Calculated properties

Formula & Functional & Result \\
\hline
amorphous Ti$_{0.50}$(Si,Ge)0.50 contact on Si$_{0.5}$Ge$_{0.5}$ (sample 5) with S next to 1 Ti, 2 Ge and 2 Si atoms at void site 2 of the film & PET-MAD (a learned potential, unrelaxed) & E$_{seg}$ relative to the bulk -0.045 eV \\
silicon contacted by amorphous Ti$_{0.50}$Si$_{0.50}$ (sample 7) with In in place of Si at site 1 of plane 3 (4 neighboring Si atoms) & HSE06 + spin-orbit coupling & E$_{seg}$ relative to the bulk -0.945 eV; electron SBH shift 0.403 eV \\